Simulation summary

According to vdW-DF, Ta substituting for Sc in Sc4Os7Ge6 (Im-3m) (1 in 8) has a DOS within ~0.4 eV of EF of 0.653 states/eV per atom.

According to r2SCAN meta-GGA, the As1 Ba2 Pt6 Si1(11-20) surface (R-3m) (10.0 Å thick film) has a specific surface energy of 0.92 J m-2.

According to DFT (PBEsol), the Mo_Ta defect (site 2 of 3) in Nb1 Ta2 W3 (C2/m) (1 out of 12) has a DOS within ~0.4 eV of EF of 0.645 states/eV per atom.

According to PET-MAD-S 1.6 (machine-learned potential), the (100) surface of TaNb2Ru5 (Pbam) (10.8 Å film) has a specific surface energy of 3.09 J m-2.

At the DFT (PBEsol) level, the Cu3 Pt1(11-20) surface (R-3m) (5.3 Å thick film) shows a specific surface energy of 2.01 J m-2.

At the HSE06 hybrid DFT level, Ta1 W8 Zr3 (P3m1) shows a DOS within ~0.4 eV of EF of 0.380 states/eV per atom and a formation energy referenced to the P63/mmc phases of TaW2 and ZrW2 of -10.56 meV per atom.

According to DFT-LDA, the 3R-YCuO2(10-10) surface (7.1 Å thick film) (remark: doubtful: it includes the strain energy of another functional's geometry) has a specific surface energy of 2.15 J m-2.

At the PBEsol+SOC level, the Al3 Co2 Zn1(1 0 1) surface (P4/mmm) (5.5 Å thick film) shows a specific surface energy of 2.08 J m-2.

According to r2SCAN meta-GGA, the Hf_Zr defect in Si2 Ta2 Zr1 (P4/mbm) (1 out of 6) has an energy of substitution of -0.06 eV.

At the DFT (PBEsol) level, a neutral Ta vacancy in HfTaAl4 (F-43m) (24-atom cell) shows a DOS within ~0.4 eV of EF of 0.515 states/eV per atom.

According to GFN1-xTB (tight binding), the P_Se defect (4-fold site) in Chevrel-phase Mo6BiSe8 (1 out of 16) (remark: doubtful: the cells may differ in a second way, such as a distortion that only some of them made, so their differences needn't come from the stated change) has a DOS within ~0.4 eV of EF of 0.657 states/eV per atom.

According to HISS, Au1 Ca3 Ga6 Mg3 Pd5 (C2/m) (small pair separation) (remark: doubtful: it includes the strain energy of another functional's geometry) has an energy change ΔE on forming the pair from isolated defects of 0.041 eV.

At the r2SCAN meta-GGA level, the Ag_Sr defect in distrontium cuprate (Immm) (1 out of 10) shows a DOS within ~0.4 eV of EF of 0.100 states/eV per atom.

At the r2SCAN meta-GGA level, the Hg1 Mn1 Se2(11-20) surface (R-3m) (6.7 Å thick film) shows a theoretical bandgap of 0.00 eV.

At the DFT (PBEsol) level, Ca1 Cu1 O6 Sc1 Sr1 (F-43m) (remark: doubtful: the cell and its end members may not have kept one structure) shows a formation energy referenced to the Fm-3m phases of Sr2ScCuO6 and Ca2ScCuO6 of 3.071 meV per atom.

At the DFT (PBEsol) level, Mo3 Ti1 (Fm-3m) shows a formation energy per atom of -0.13 eV per atom.

At the r2SCAN meta-GGA level, the Bi4 Ni1(1 0 0) surface (P4/nbm) (13.0 Å thick film) (remark: doubtful) shows a DOS within ~0.2 eV of EF of 0.527 states/eV per atom.

According to HSE06 hybrid DFT, Fr1 H2 Na1 (P4/nmm) has a lattice parameter a of 4.560 Å, a cell length c of 9.091 Å, a D_calc of 4.357 g/cm^3, an average nearest-neighbour interatomic distance of 2.535 Å and a smallest interatomic separation of 2.275 Å.

According to MVS, Al3InBr12 (C2) has a theoretical bandgap of 4.12 eV.

At the r2SCAN meta-GGA level, the V_W (q = 0) defect (next to 4 Ta and 4 W) in Ta2 W3 (R-3m) (35-site supercell) shows a mean radial shift ⟨Δr⟩ of the defect's first neighbours (negative if inward) of -0.051 Å and a maximum host-atom displacement of 0.082 Å.

At the r2SCAN meta-GGA level, the Ni_Al defect (14-fold site) in Al8 Lu1 Mn4 (C2/m) (1 out of 16) shows a DOS within ~0.4 eV of EF of 0.670 states/eV per atom.

At the DFT (PBEsol) level, the Fe5 Si1(11-20) surface (P-3m1) (3.9 Å thick film) shows an electron work function of 4.96 eV.

At the DFT (PBEsol) level, Co3 Cu6 Ni1 Pt2 (Cm) shows an average volume per atom of 11.8 A^3/atom.

At the HSEsol level, the B_i (q = 0) defect in ordered W0.75Mo0.25N (Pmn21) (32-site supercell) shows a DOS within ~0.4 eV of EF of 0.316 states/eV per atom.